First-principles data

formula & space group & system & theory & remark & work function [eV] \\
\hline
orthorhombic ordered Zr₀.₅Ti₀.₅Si₂ & F222, no. 22 & (110) slab, 8.5 Å slab & DFT (PBEsol) & - & 4.04 \\
rhombohedral Al₄CoRh & R3̄m, no. 166 & (112̄0) slab, 8.1 Å slab & DFT (PBE) & - & 4.46 \\
TiGeSi & Fdd2 & (010) surface, 8.6 Å film & DFT (PBEsol) & - & 3.90 \\
FeB-type TiSi & Pnma & (100) surface, 9.7 Å film & DFT (PBEsol) & - & 3.03 \\
orthorhombic IrPt & Pmmn, no. 59 & (010) slab, 7.7 Å slab & r2SCAN meta-GGA & - & 5.63 \\
hexagonal STi & P6̄m2, no. 187 & (112̄0) slab, 9.7 Å slab & DFT (PBE) & - & 3.53 \\
orthorhombic BiZn & Pbca, no. 61 & (001) slab, 12.4 Å slab & DFT (PBEsol) & - & 4.14 \\
rhombohedral GeSb₂Se₄ & R3m, no. 160 & freestanding sheet, 2-layer & rev-vdW-DF2 & doubtful & 4.69 \\